Simulation summary

monolayer ZrSe3 on TiN(100) was studied in r2SCAN+rVV10 (remark: the sheet didn't stay whole), where its unrelaxed work of adhesion equals 1.42 J/m^2, its interface distance d equals 2.83 Å, its contact work function equals 2.87 eV and its change in E<sub>vac</sub> after adding the 2D layer equals 2.09 eV. Within r2SCAN+rVV10, R-3m GeSb2Te4(0001) on F-43m CuCl(110) is found to have a work of interfacial separation of 0.195 J/m^2, a minimum interfacial distance of 2.49 Å and an interface dipole potential step ΔV of -0.485 eV.